Computed values

[transition-state theory with Eckart tunneling on r²SCAN-D4//ωB97X-D3(BJ)] protonolysis reaction TiCl4(g) + HI(g) → TiCl3I(g) + HCl(g) (remark: the same calculation in ωB97M-V missed its lab check on rates): log10 of the rate constant in cm³ molecule⁻¹ s⁻¹ (100 °C, high-pressure limit) = -19.8, log10 of the rate constant in cm³ molecule⁻¹ s⁻¹ (200 °C, high-pressure limit) = -18.2, log10 of the rate constant in cm³ molecule⁻¹ s⁻¹ (300 °C, high-pressure limit) = -17.1, log10 of the rate constant in cm³ molecule⁻¹ s⁻¹ (400 °C, high-pressure limit) = -16.3
[GGA-PBEsol] Si adatom on W(110) (remark: the same calculation in r2SCAN+rVV10 missed its lab check on barriers): hopping diffusion barrier in the easiest direction = 0.809 eV
[RPBE on rescaled rev-vdW-DF2 geometries] one oxygen atom incorporated at the ruthenium lattice site 2.2 Å below the ruthenium/silicon-terminated (110) surface of RuSi with the CsCl-type structure, O moves off-site on relaxation (remark: the same calculation in rev-vdW-DF2 missed its lab check on pure metals; metastable, as the impurity lies over 1 eV lower away from the site): substitution energy (O taken from gaseous H2O minus H2, Ru returned to solid Ru) = 3.69 eV, segregation energy (from the like site 4.2 Å deep, negative if this site is favored) = -0.35 eV
[B3LYP-D4/C-PCM with no outer waters] [CeCl(H2O)7]²⁺ complex in water, dodecahedral, doublet: O-H bond length of the most positive H = 0.971 Å, zero-point energy = 434.4 kJ/mol, coordination number of Ce = 8
[RPBE] CuAu3 in Pm-3m (remark: not checked against measurements): product ρλ of resistivity and mean free path (constant mean free path) = 10.3 ×10⁻¹⁶ Ω m²
[GGA-PBEsol] Pt (platinum), substitutional magnesium atom (remark: this method missed its lab check): relaxation volume = -0.3 Å³, slope of the formation energy with tensile biaxial strain in the (111) plane = 4 meV/%, slope of the formation energy with tensile strain under uniaxial stress along [100] = 1 meV/%
[CCSD(T)//ωB97X-D3(BJ)] gas-phase dissociative electron attachment e⁻ + SnEtCl2 → SnEtCl + Cl⁻ (remark: not checked against measurements): thermochemical threshold energy at 0 K = -0.97 eV
[r²SCAN-D4/SMD//B3LYP-D4] the aqueous cleavage of the Si-Ge bond of SiH2(OH)-Ge(SiH3)3 (a cluster model of SiGe) by water, 3 further explicit waters, in pure water, associative path (remark: this method missed its lab check; the vibrations don't confirm a saddle): Gibbs energy of the first transition state relative to the separated reactants (Si-O forms, 25 °C) = 48.0 kJ/mol